Simulation summary

At the PBEsol level, Mg₂Zn₃Se₄Te (Imm2) (at 6 GPa) (remark: without LO-TO splitting) shows a highest optical phonon frequency at Γ of 363 cm^-1.
At the rev-vdW-DF2 level, Ba₄Si₂Se₇S (Pm) (remark: doubtful: it includes the strain energy of another functional's geometry) shows a ΔH_mix relative to Ba₂SiSe₄ (P21/m) and Ba₂SiS₄ (P21/m) of 4.211 meV/atom.
At the r²SCAN level, CaCdSi2N4 (I-4) (on the lattice of CaZnSi2N4) shows a minimum optical phonon frequency ω_min at the Γ point (imaginary modes negative) of 156.3 cm^-1, a ⟨ε∞⟩ of 4.954 and a n_avg (long-wavelength limit, mean over directions) of 2.226.
At the SCAN0 level, LiHgSeI (R3m) shows a mean atomic volume of 30 Å3/atom.
At the rVV10 level, InGaTe₂ (P3m1) (-2.4% biaxial strain in the (0001) plane) (remark: without LO-TO splitting) shows a highest optical phonon frequency at Γ of 236 cm^-1.
According to LDA, beta-bismuth(III) arsenate has a ΔHf of -1.6 eV atom⁻¹. Measurements on BiAsO4 (phase not stated) find a formation enthalpy of -795.21 kJ/mol (298.15 K).
At the BLYP level, Ge₃Pb₃C₂ (Cm) (remark: doubtful: it relaxed to a cell whose proportions differ from the given one's by over 8%) shows a mean atomic volume of 26 Å3/atom.
At the HSE06 level, GdPdSb (F4̄3m) (remark: without LO-TO splitting) shows a highest optical phonon frequency at Γ of 145 cm^-1.
At the LDA level, Ag₂Al₂SSe₃ (C2) shows a calculated bandgap energy of 1.2 eV.
At the vdW-DF2 level, LuCoIrGe₂ (I4̄m2) shows an average DOS within approximately ±0.2 eV of the Fermi level of 0.630 states/eV per atom.
According to PBEsol, Cu₃TaS₃Te (R3m) has a stiffness matrix element C13 of 32.07 GPa, a stiffness matrix element C33 of 77.35 GPa, a stiffness matrix element C44 of 35.41 GPa, a ν_VRH of 0.239, an aggregate compressional wave velocity VP of 3.771 km s⁻¹ and a S-wave velocity of the polycrystalline material of 2.210 km s⁻¹.
At the r²SCAN level, SrAuAg (P1̄) shows a mean atomic volume of 25 Å3/atom.